vacant O site near the boundary between non-crystalline SiO2 and non-crystalline InGaZnO4 (model 2), 5.7 Å into the amorphous SiO2 from interface 1; r²SCAN (remark: one site in one model; the same calculation in HSE06 missed its lab check); transition level above valence band of amorphous InGaZnO4 (+2/0): 0.78 eV
O-deficient site (V_O) with added S close to the a-Al2O3/a-InGaZnO4 interface, 2.0 Å into the amorphous Al2O3 from interface 1; HISS (remark: one site in one model; the same calculation in HSE06 missed its lab check); transition level above valence band of amorphous InGaZnO4 (+2/0): 2.67 eV